First-principles data

The (10-10) facet of Zr2NiZn3 in P6_3/mmc (4.4 Å thin film) was studied in HSE, where its N(E) within ~0.2 eV of E_F equals 0.740 states/eV per atom.

The (100) facet of TiBi4 in P4/mcc (13.9 Å thin film) was studied in HSE (remark: doubtful), where its N(E) within ~0.2 eV of E_F equals 0.592 states/eV per atom.

Rb2LiRhBr6 in P-3m1 was studied in PET-MAD-S 1.6 (machine-learned potential), where its E_form equals -1.52 eV/atom.

Within HSE, a neutral Cu-on-Fe antisite in quadruple perovskite Fe4Cu3CdO12 (periodic cell with 40 atoms) (remark: doubtful) is found to have a total magnetization of the cell of 23.05 Bohr magnetons and a max. atomic spin moment m_s of 4.056 Bohr magnetons.

AlGaGe2Se2 in P2/m was studied in PET-OMat-S+D3(BJ) (machine-learned potential), where its bulk modulus B_0 equals 36 GPa.

Within vdW-DF3-opt1, the (100) surface of CuZn2Al in Pmmn (8.6 Å film) (remark: doubtful) is found to have a N(E) within ~0.2 eV of E_F of 0.274 states/eV per atom.

The (110) facet of LiScIrSb in F-43m (6.8 Å thin film) was studied in GGA-PBEsol, where its work function Φ equals 2.79 eV.

Within DFT-LDA, the (10-10) surface of ZrTiN2 in P-3m1 (9.0 Å film) (remark: doubtful: it includes the strain energy of another functional's geometry) is found to have a γ_surf of 3.00 J m-2.

The (11-20) facet of SrRhZnIn in R3m (8.8 Å thin film) was studied in optPBE-vdW, where its computed bandgap energy equals 0.00 eV.

Within vdW-DF-cx, a neutral Sc-on-Zr antisite in ScZr2InN in P4/mmm (periodic cell with 30 atoms) is found to have a N(E) within ~0.4 eV of E_F of 0.629 states/eV per atom.

Within r2SCAN+SOC, a neutral missing Zn atom (site 1 of 2) in Ru4Zn2GaGe in P4/mmm (32-atom supercell, referenced to the pure elements) (remark: doubtful: it includes the strain energy of another functional's geometry) is found to have a formation energy of 1.98 eV.

Within r2SCAN+D3(BJ), a sheet of Zr4S7Se in Cm (2 layers) is found to have a cleavage energy E_cl of 0.37 J m-2.

SrAu3Sn2 in C2/m was studied in r²SCAN, where its shortest interatomic distance equals 2.698 angstrom.

Within r2SCAN+SOC, a neutral missing Zr atom in ZrIr2Cu in P4/mmm (32-atom supercell, referenced to the pure elements) is found to have a formation energy of 5.24 eV.

Within MACE-MPA-0 (machine-learned potential), a neutral missing Ni atom (site 2 of 3) in Y2Ni4Ga3Si in P-4m2 (30-atom supercell, referenced to the pure elements) is found to have a formation energy of 0.97 eV.

Rb2PdI6 in Fm-3m was studied in LAK, where its computed bandgap energy equals 0.18 eV.